Simulation summary

formula; symmetry; case; method; result; experiment
BaMg₂O₃; No. 71; -; HSE06 hybrid DFT; "unit-cell parameter a 3.577 Å; lattice parameter b 4.173 Å; length of lattice vector c 10.59 Å; ρ_calc 4.917 g/cc; ⟨dNN⟩ 2.151 Å; separation of the closest pair of atoms 2.022 Å"; -
Mo₃S₃Br; No. 148; -; r2SCAN meta-GGA; "unit-cell parameter a 9.611 Å; length of lattice vector c 10.45 Å"; a = 9.55, c = 10.36 Å
Ca₂Pd₆Sb; No. 12; Au dopant on a Pd site (Au_Pd) (10-fold site), 1 out of 24; r2SCAN meta-GGA; "unit-cell parameter a 9.912 Å; lattice parameter b 5.693 Å; length of lattice vector c 6.314 Å; ⟨dNN⟩ (dopant site, 10-fold coordination) 2.871 Å; ΔV/V (per-atom volumes) 0.548 %"; -
La3Ir7Cu2; C2/m; -; r2SCAN meta-GGA; "unit-cell parameter a 9.341 Å; lattice parameter b 5.393 Å; length of lattice vector c 9.077 Å"; -
Hf3Ge3N8; C2; Al substituting for Ge (site 1 of 2), 1 in 6; r2SCAN meta-GGA; "unit-cell parameter a 9.655 Å; lattice parameter b 7.466 Å; length of lattice vector c 6.682 Å; ⟨dNN⟩ (dopant site, 4-fold coordination) 1.955 Å; ΔV/V (per-atom volumes) 0.193 %"; -
CaPtAs; No. 187; -; r2SCAN meta-GGA; "unit-cell parameter a 4.201 Å; length of lattice vector c 12.66 Å; ρ_calc 7.986 g/cc; ⟨dNN⟩ 2.685 Å; separation of the closest pair of atoms 2.425 Å"; -
Sc₂ZrNi₄Si₄; No. 71; Ge dopant on a Si site (Ge_Si) (9-fold site), 25% Ge doping; r2SCAN meta-GGA; "unit-cell parameter a 3.828 Å; lattice parameter b 6.442 Å; length of lattice vector c 12.68 Å; ⟨dNN⟩ (dopant site, 9-fold coordination) 2.678 Å; ΔV/V (per-atom volumes) 1.297 %"; -
YCo₄Sn₂Ge₄; No. 121; -; r2SCAN meta-GGA; "unit-cell parameter a 6.541 Å; length of lattice vector c 8.351 Å; ρ_calc 7.925 g/cc; ⟨dNN⟩ 2.398 Å; separation of the closest pair of atoms 2.278 Å"; -
GeSi₁₂C₃; No. 8; -; DFT (PBEsol); "unit-cell parameter a 24.08 Å; lattice parameter b 3.484 Å; length of lattice vector c 6.254 Å"; -
orthorhombic Cu2GeSe3; Imm2; Pt substituting for Ge, 1 in 5; r2SCAN meta-GGA; "unit-cell parameter a 3.985 Å; lattice parameter b 11.67 Å; length of lattice vector c 5.528 Å; ⟨dNN⟩ (dopant site, 4-fold coordination) 2.438 Å; ΔV/V (per-atom volumes) -0.679 %"; -
RuCuAl₃; No. 107; Ni dopant on a Ru site (Ni_Ru), 1 out of 5; DFT (PBEsol); "unit-cell parameter a 3.101 Å; length of lattice vector c 14.01 Å; ⟨dNN⟩ (dopant site, 14-fold coordination) 2.754 Å; ΔV/V (per-atom volumes) -0.327 %"; -
Zr₅Sb₃Se; No. 193; As dopant on a Sb site (As_Sb), 1 out of 12; r2SCAN meta-GGA; "unit-cell parameter a 8.522 Å; length of lattice vector c 6.106 Å; ⟨dNN⟩ (dopant site, 13-fold coordination) 3.186 Å; ΔV/V (per-atom volumes) -0.874 %"; -